Simulation summary

Within r2SCAN+rVV10, melt-quenched amorphous Ge10.7Ti8.8Si7.8Ta5.2O67.5 (remark: a learned potential made the glass) is found to have an average Born effective charge of Ge of 3.61 e, an average Born effective charge of O of -1.97 e, an average Born effective charge of Si of 3.60 e, an average Born effective charge of Ta of 5.42 e and an average Born effective charge of Ti of 4.24 e.
Within r2SCAN+rVV10, melt-quenched amorphous Al29.8Ca8.7B7.3O33.6N20.6 (remark: a learned potential made the glass) is found to have an average Born effective charge of Al of 2.58 e, an average Born effective charge of B of 1.94 e, an average Born effective charge of Ca of 2.41 e, an average Born effective charge of N of -2.24 e and an average Born effective charge of O of -1.96 e.
Within r2SCAN+rVV10, amorphous Al62Si21B17 oxynitride with 47% N (remark: a learned potential made the glass) is found to have an average Born effective charge of Al of 2.77 e, an average Born effective charge of B of 1.98 e, an average Born effective charge of N of -2.23 e, an average Born effective charge of O of -1.95 e and an average Born effective charge of Si of 3.15 e.
Within r2SCAN+rVV10, melt-quenched amorphous Hf19.4Ti8.1Al3.7Si2.7O66 (remark: a learned potential made the glass) is found to have an average Born effective charge of Al of 3.12 e, an average Born effective charge of Hf of 5.02 e, an average Born effective charge of O of -2.37 e, an average Born effective charge of Si of 3.63 e and an average Born effective charge of Ti of 4.67 e.
melt-quenched amorphous Al16.7Ta16.7O66.7 was studied in r2SCAN+rVV10 (remark: a learned potential made the glass), where its average Born effective charge of Al equals 3.11 e, its average Born effective charge of O equals -2.14 e and its average Born effective charge of Ta equals 5.45 e.
Within r2SCAN+rVV10, melt-quenched amorphous Ge3PSe2S4 (remark: a learned potential made the glass) is found to have an average Born effective charge of Ge of 2.49 e, an average Born effective charge of P of 0.84 e, an average Born effective charge of S of -1.45 e and an average Born effective charge of Se of -1.23 e.
Within r2SCAN+rVV10, amorphous B63Al37 oxynitride with 24% N (remark: a learned potential made the glass) is found to have an average Born effective charge of Al of 2.79 e, an average Born effective charge of B of 2.14 e, an average Born effective charge of N of -1.97 e and an average Born effective charge of O of -1.72 e.
Within r2SCAN+rVV10, melt-quenched amorphous boron-carbon-nitrogen (26 at.% B, 48 at.% C and 26 at.% N, 3.254 g/cm3) (remark: a learned potential made the glass; the glass is under strong stress) is found to have an average Born effective charge of B of 1.85 e, an average Born effective charge of C of 0.04 e and an average Born effective charge of N of -1.99 e.